Computed values

Within r2SCAN+rVV10, rhombohedral ordered Mg0.75Hg0.25Te in R3m (temperature: 300) is found to have a max. principal κL (300 K, BTE, r2SCAN) of 2.80 W/m-K, an isotopically pure average lattice thermal conductivity at 300 K (r2SCAN, BTE) of 2.35 W/m-K, a Γ_4ph/Γ_total of heat-carrying phonons at 300 K (r2SCAN, BTE) of 29.4 %, a Λ50 at 300 K (phonon BTE, r2SCAN) of 21.2 nm, a lattice thermal conductivity κa at 300 K from r2SCAN BTE calculations of 2.80 W/m-K and a lattice thermal conductivity along the b axis at 300 K (BTE, r2SCAN) of 2.80 W/m-K.